DFT results

| compound | space group | method | remark | mixing enthalpy with respect to Cmmm PbSn₃Se₄ and Cmmm PbSn₃S₄ [meV/atom] |
|---|---|---|---|---|
| PbSn₃Se₃S | Amm2, orthorhombic | PET-OMat-S (machine-learned potential) | doubtful: the cell and its end members may not have kept one structure | 4.094 |